Simulation summary

We ran hybrid DFT (HSE06) on CaGeB$_{2}$O$_{6}$ (R-3) and found that its clamped-ion dielectric permittivity ε(∞) is 3.01, its n is 1.73, its n$_{max}$ − n$_{min}$ is 0.115, its sub-bandgap reflectance is 0.072 and its α$_{e}$ is 9.58 Å³ per formula unit.

When Zn$_{2}$GeAs$_{4}$ (Pnma) (at T = 300 K) is calculated with DFT (r2SCAN), the wavenumber below which vibrational modes carry 50% of the heat current is 37 1/cm and the wavenumber below which vibrational modes carry 90% of the heat current is 80 1/cm.

When Sn$_{2}$Ca$_{6}$NF (Fm-3m) (at T = 300 K) is calculated with DFT (r2SCAN), the phonon frequency at 50% of cumulative κ$_{lat}$ (grain size 100 nm) is 72 1/cm and the phonon frequency at 90% of cumulative κ$_{lat}$ (grain size 100 nm) is 155 1/cm.

When Ti2InN (P63/mmc) (at 300 K) is calculated with DFT (r2SCAN), the cubic anharmonic force as a percentage of the harmonic force at classical thermal displacements is 14, the four-phonon share of heat-carrying phonon scattering in per cent is 7 and the percent of lattice heat conduction due to interband phonon tunneling is 0.00.